Simulation summary

Calculations on a Zn atom (bonded to 3 O and 1 H; to 4 O without the defect; 1.72 Å from the defect) at an O vacancy holding one H (charge -1; as H on metal; the missing O was bonded to 1 In, 1 Ga and 1 Zn; nearest metals Ga at 1.7 Å, Zn at 1.9 Å, Zn at 2.9 Å, In at 3.2 Å and In at 3.6 Å) in InGaZnO4 in a low-density amorphous state at 5.24 g/cm³ with HSE06 on r²SCAN geometries (remark: such values missed their lab check; a learned potential made the glass; it may ionize in a larger cell; metals trap two of the electrons, and in HSE06 such forms are almost never as stable as charge +1) yield a C_Q(⁶⁷Zn) of 26.4 MHz.